At the DFT-LDA level, the (100) surface of RhPd2Cu5 (I4/mmm) (9.5 Å film) shows an electronic DOS in a window of about ±0.2 eV centered on the Fermi energy of 0.945 states/eV per atom.
At the TASK level, YCuSi (P63/mmc) shows an electronic DOS in a window of about ±0.2 eV centered on the Fermi energy of 0.360 states/eV per atom.
According to hybrid DFT (HSE06), the (11-20) facet of MgZr3Rh4 (R-3m) (6.8 Å film) has an electronic DOS in a window of about ±0.2 eV centered on the Fermi energy of 0.519 states/eV per atom.
According to DFT (r2SCAN), the (110) surface of Hf5MnFe4 (P4/mmm) (8.8 Å film) has an electronic DOS in a window of about ±0.2 eV centered on the Fermi energy of 0.668 states/eV per atom, a spin polarization near the Fermi level of -30.75 % and a highest spin moment of any atom of 3.486 μB.
At the DFT (PBEsol) level, the (1 0 0) facet of Nb2NiGe2 (C2/m) (4.3 Å film) (remark: doubtful) shows an electronic DOS in a window of about ±0.2 eV centered on the Fermi energy of 0.594 states/eV per atom.
According to DFT (r2SCAN), a (10-11) film of Pt2Sn5 (about 8 Å thick) has an electronic DOS in a window of about ±0.2 eV centered on the Fermi energy of 0.401 states/eV per atom.
According to DFT (PBEsol), the (110) surface of Zr3Mn2Zn (P4/mmm) (4.5 Å film) has an electronic DOS in a window of about ±0.2 eV centered on the Fermi energy of 1.357 states/eV per atom, a spin polarization near the Fermi level of -25.92 % and a highest spin moment of any atom of 1.909 μB.
At the HSE06+D3(BJ) level, a sheet of TaWS3Se (Pm) (3 layers) shows an electronic DOS in a window of about ±0.2 eV centered on the Fermi energy of 0.273 states/eV per atom.
At the DFT (PBEsol) level, TaMo6 (R-3) shows an electronic DOS in a window of about ±0.2 eV centered on the Fermi energy of 0.520 states/eV per atom, a G_VRH of 120.8 GPa, an isotropic Young's modulus in the Voigt–Reuss–Hill (VRH) scheme of 315.5 GPa, a C11 of 425.1 GPa, a C12 of 183.2 GPa and a C13 of 203.6 GPa.
According to DFT (PBEsol), a film, in (001) orientation, of IrRh2 (about 11 Å thick, with Ni for the outermost Ir) has an electronic DOS in a window of about ±0.2 eV centered on the Fermi energy of 1.490 states/eV per atom.
At the N12 level, the (11-20) facet of TaNbC2 (R3m) (7.7 Å film) shows an electronic DOS in a window of about ±0.2 eV centered on the Fermi energy of 0.473 states/eV per atom.
At the DFT (PBEsol) level, the (10-10) facet of Sc3Pt2Ga3 (P-62m) (18.3 Å film) shows an electronic DOS in a window of about ±0.2 eV centered on the Fermi energy of 0.592 states/eV per atom.
At the v2-sregTM level, the (110) surface of MoRh2Al (P4/mmm) (9.9 Å film) shows an electronic DOS in a window of about ±0.2 eV centered on the Fermi energy of 0.784 states/eV per atom.
According to DFT-LDA, the (0 1 0) facet of Sn5Se6 (C2/m) (6.1 Å film) (remark: doubtful) has an electronic DOS in a window of about ±0.2 eV centered on the Fermi energy of 0.587 states/eV per atom.
At the DFT (r2SCAN) level, the (10-10) facet of Nb2Mn3Al (P6_3/mmc) (4.2 Å film) shows an electronic DOS in a window of about ±0.2 eV centered on the Fermi energy of 1.051 states/eV per atom, a spin polarization near the Fermi level of -3.01 % and a highest spin moment of any atom of 3.823 μB.
According to GAM, a film, in (110) orientation, of CaLaZnIn (about 8 Å thick) has an electronic DOS in a window of about ±0.2 eV centered on the Fermi energy of 0.729 states/eV per atom.